Calculations on the reaction Mo(CO)5* + H2 → Mo(CO)4(H2)* + CO on amorphous HfO2 surface with 6.7 OH groups per nm² after chemisorption of Mo(CO)6 as Mo(CO)5* with elimination of CO (1.19 nm² of surface per supercell) with ωB97M-V//r2SCAN+rVV10 (remark: not checked against measurements; one patch of a glass that a learned potential made) yield an energy change of reaction from isolated reactants to adsorbed products of 0.40 eV, an overall reaction energy, separated reactants to separated products of 0.78 eV and an E_des of the gaseous product of 0.39 eV.
Calculations on the reaction Ru(acac)2(CO)2 → C12H13O6Ru* + H* (by C-H scission; Ru(acac)2(CO)2 = bis(acetylacetonato)dicarbonylruthenium) on bare Mo(110) surface (1.54 nm² of surface per supercell) with r2SCAN+rVV10 yield a partial charge of the reacting Mo atom at the transition state from Bader analysis of 0.22 e, a partial charge of the reacting C atom at the transition state from Bader analysis of -0.20 e and a partial charge of the reacting H atom at the transition state from Bader analysis of -0.18 e.
Calculations on the reaction [C4H7O]* + MoF6 → F* + [C4H7O]MoF5* at a full inhibitor layer of butanal (bound by butanal → C4H7O* + ½ H2; 4.0 per nm²) on bare W(110) surface (1.48 nm² supercell, gas pressure 10 Pa) with transition-state theory on optB88-vdW//r2SCAN+rVV10 (remark: not checked against measurements; from a constrained structure, not a true saddle; the adsorbed precursor is ionized, so this holds only at about one per cell; the top may be a constrained point on the way into the layer; with estimated vibrations) yield an Arrhenius parameter Ea for the rate constant from the adsorbed state at 400 °C of 0.74 eV, a log10 of the first-order rate constant for reaction of the adsorbed species, in s⁻¹, at 400 °C of 6.5 and a log10 of the site-normalized forward reaction rate in s⁻¹ at 400 °C, treating the reaction as irreversible of 2.8.
With transition-state theory on optB88-vdW//r2SCAN+rVV10, we obtain for the reaction Ru(EtCp)2 → C14H17Ru* + H* (by C-H scission; Ru(EtCp)2 = bis(ethylcyclopentadienyl)ruthenium) at a full inhibitor layer of (diethylamino)trimethylsilane (bound by SiMe3(NEt2) → SiC7H18N* + ½ H2; 1.9 per nm²) on bare Ru(0001) surface (1.57 nm² supercell, gas pressure 10 Pa) (remark: not checked against measurements; the inhibitors move aside, over an unknown barrier; with estimated vibrations) an Arrhenius parameter Ea for the rate constant from the adsorbed state at 250 °C of 0.96 eV, a log10 of the first-order rate constant for reaction of the adsorbed species, in s⁻¹, at 250 °C of 3.6, a log10 of the backward rate constant (s⁻¹) at 250 °C of 6.9 and a lg of the reactive collision probability at the surface at 250 °C of -8.0.
Calculations on the reaction Ru(cymene)(chd·H)* + H2 → RuH(cymene)(chd·H)* + H* (with that H on an atom that held the fragment) on β-Si3N4(0001) with 6.0 OH and 6.0 NH per nm², carrying the product of O-H* + Ru(cymene)(chd) → O-Ru(cymene)(chd·H)* (1.50 nm² cell, gas at 10 Pa) with transition-state theory on rev-vdW-DF2//r2SCAN+rVV10 (remark: not checked against measurements; a by-product's leaving isn't counted; a lower path may exist; a product has no bond to the surface, and might desorb; other bonds change too; the product can fall back, so it assumes a further step that takes 1 s; the slab has a lower form; with estimated vibrations) yield a log10 of net reaction events per site per second at 150 °C, disregarding competing reactions of -7.6, a log10 of net reaction events per site per second at 250 °C, disregarding competing reactions of -5.5, a log10 of net reaction events per site per second at 350 °C, disregarding competing reactions of -5.7 and a log10 of net reaction events per site per second at 450 °C, disregarding competing reactions of -6.2.
With transition-state theory on HSE06-D3(BJ)//r2SCAN+rVV10, we obtain for the reaction O-H* + CoCp(CO)2 → O-Co(CO)2* + CpH (CoCp(CO)2 = dicarbonyl(cyclopentadienyl)cobalt) at a full inhibitor layer of (dimethylamino)trimethylsilane (bound by SiMe3(NMe2) + H* → SiC3H9* + C2H7N; 2.8 per nm²), less one molecule per cell, on amorphous SiO2 surface with an OH density of 4.1 nm⁻² (1.45 nm² supercell, gas pressure 10 Pa) (remark: not checked against measurements; one patch of a glass that a learned potential made; the slab has a lower form; with estimated vibrations) a log10 of net reaction events per site per second at 150 °C, disregarding competing reactions of -22.0, a log10 of net reaction events per site per second at 250 °C, disregarding competing reactions of -17.9 and a log10 of net reaction events per site per second at 350 °C, disregarding competing reactions of -15.0.
With transition-state theory on HSE06-D3(BJ)//r2SCAN+rVV10, we obtain for the reaction F* + MoCl5 → Cl* + MoFCl4 at a full inhibitor layer of aniline (bound by aniline → aniline*; 0.9 per nm²) on amorphous Al2O3 surface with 7.2 F atoms per nm² (1.11 nm² supercell, gas pressure 10 Pa) (remark: not checked against measurements; from a constrained structure, not a true saddle; one patch of a glass that a learned potential made; the products lie above the transition state; the slab has a lower form; with estimated vibrations) a log10 of net reaction events per site per second at 250 °C, disregarding competing reactions of 1.8, a log10 of net reaction events per site per second at 400 °C, disregarding competing reactions of 1.0 and a log10 of net reaction events per site per second at 550 °C, disregarding competing reactions of 0.6.
Calculations on the reaction C2F3O2* + H2O → CF3COOH + OH* at a full inhibitor layer of CF3COOH (bound by CF3COOH → C2O2F3* + ½ H2; 6.1 per nm²) on bare Cu(111) surface (1.48 nm² supercell, gas pressure 10 Pa) with transition-state theory on r2SCAN+rVV10 (remark: this method missed its lab check on layers' densities and losses; includes a rearrangement of the surface) yield an Arrhenius parameter Ea for the rate constant from the adsorbed state at 250 °C of 0.76 eV, a base-10 logarithm of the Arrhenius A factor for reaction from the adsorbed precursor state in s⁻¹ at 250 °C of 13.2 and a log10 of the first-order rate constant for reaction of the adsorbed species, in s⁻¹, at 250 °C of 5.8.
With transition-state theory on rev-vdW-DF2//r2SCAN+rVV10, we obtain for bis(cyclopentadienyl)nickel adsorbed on a full inhibitor layer of aniline (bound by aniline → C6H6N* + ½ H2; 4.5 per nm²), less one molecule per cell, on bare TiN(100) (1.78 nm² cell) (remark: not checked against measurements; with estimated vibrations) an Arrhenius activation energy Ea,des for desorption of the intact molecule, T = 250 °C of 0.50 eV, a log10(k_des/s⁻¹) for molecular desorption at 150 °C of 10.8, a log10(k_des/s⁻¹) for molecular desorption at 250 °C of 11.9 and a log10(k_des/s⁻¹) for molecular desorption at 350 °C of 12.7.
With transition-state theory on r2SCAN+rVV10, we obtain for the reaction Hf(NMe2)4 → C8H23HfN4* + H* (by C-H scission; Hf(NMe2)4 = tetrakis(dimethylamido)hafnium) at a full inhibitor layer of butanethiol (bound by BuSH → C4H9S* + H*; 3.6 per nm²) on clean (111) face of CoSi2 exposing a Si-Co-Si triple layer (1.10 nm² supercell, gas pressure 10 Pa) (remark: not checked against measurements; from a constrained structure, not a true saddle; with estimated vibrations) an Arrhenius parameter Ea for the rate constant from the adsorbed state at 250 °C of 2.06 eV, a base-10 logarithm of the Arrhenius A factor for reaction from the adsorbed precursor state in s⁻¹ at 250 °C of 6.5, a log10 of the first-order rate constant for reaction of the adsorbed species, in s⁻¹, at 250 °C of -13.3 and a lg of the reactive collision probability at the surface at 250 °C of -25.3.
With rev-vdW-DF2//r2SCAN+rVV10, we obtain for the reaction O-H* + HfCl4 → O-HfCl3* + HCl at a full inhibitor layer of 3-hexyne (bound by hexyne + H* → C6H11*; 2.8 per nm²) on OH-covered wurtzite CoO(0001) (5.7 bridging OH/nm²) as a model for the native oxide on Co (1.40 nm² of surface per supercell) (remark: not checked against measurements; from a constrained structure, not a true saddle; the true top may be higher; this method nearly closes the oxide's gap) a ΔE‡ relative to the separated reactants of 0.53 eV, an Ea from the adsorbed state of 0.84 eV and a transition-state destabilization by the inhibitor (positive if raised), inhibited minus uninhibited surface at their respective best sites of 2.58 eV.
With transition-state theory on rev-vdW-DF2//r2SCAN+rVV10, we obtain for the reaction O-H* + Ru(tmm)(CO)3 → O-Ru(CO)3(tmm·H)* (Ru(tmm)(CO)3 = tricarbonyl(trimethylenemethane)ruthenium) at a full inhibitor layer of butanethiol (bound by BuSH + OH* → C4H9S* + H2O; 4.1 per nm²), less one molecule per cell, on amorphous MoO3 with 4.1 OH per nm² (a model of molybdenum's native oxide) (1.46 nm² cell, gas at 10 Pa) (remark: not checked against measurements; from a constrained structure, not a true saddle; one patch of a glass that a learned potential made; with estimated vibrations) an Arrhenius parameter Ea for the rate constant from the adsorbed state at 250 °C of 1.74 eV, a log10 of the first-order rate constant for reaction of the adsorbed species, in s⁻¹, at 250 °C of -3.6, a log10 of the backward rate constant (s⁻¹) at 250 °C of 0.9 and a log10 of the site-normalized forward reaction rate in s⁻¹ at 250 °C, treating the reaction as irreversible of -11.3.
Calculations on the reaction O-H* + Hf(NMe2)4 → O-Hf(NMe2)3* + HNMe2 (Hf(NMe2)4 = tetrakis(dimethylamido)hafnium) on hydroxylated rutile SnO2(110), with 4.7 terminal OH and 4.7 bridging OH per nm² (1.29 nm² cell) with HSE06-D3(BJ)//r2SCAN+rVV10 (remark: not checked against measurements; includes a surface proton's move; sensitive to the slab's thickness) yield an energy change of reaction from isolated reactants to adsorbed products of -2.24 eV, an overall reaction energy, separated reactants to separated products of -1.91 eV and an E_des of the gaseous product of 0.33 eV.